DFT results

| compound | symmetry | system | functional | remark | result |
|---|---|---|---|---|---|
| w-GaN:In with In at 8.33% of cation sites | - | (0001) film, +1% epitaxial strain, one Ga₄₄In₄N₄₈ SQS supercell | LDA | the same calculation in r2SCAN+rVV10 missed its lab check | basal-plane high-frequency permittivity ε∞,11, 3 ∥ c 5.94; high-frequency relative permittivity ε∞ along c 6.04 |
| B-covered Ru(101̄5) surface (atomic B adlayer) | - | 1.35 nm² surface supercell | r2SCAN+rVV10//rev-vdW-DF2 | the surface itself rearranges; may be far too high, as forms that rebuild the surface were set aside | integral formation energy per adsorbate at 17.7 nm⁻², BH₃(g)/H₂(g) references -1.55 eV; integral formation energy per adsorbate at 20.7 nm⁻², BH₃(g)/H₂(g) references -1.48 eV |
| wurtzite GaN | P63mc | Cd on Ga's site next to Si on Ga's site, net spin 1 μB at charge +1 and 0 μB at charge 0 | HSE06 | - | ΔQ in the one-dimensional configuration coordinate diagram (+1/0) 1.43 amu^½ Å; ΔR_max between charge states +1 and 0 0.08 angstrom |
| gas-phase reaction NiO → Ni + O | - | - | RPBE//PBE0-D3(BJ) | not checked against measurements; a ground state's spin is unsure | ΔH_298K of reaction 434.9 kJ/mol |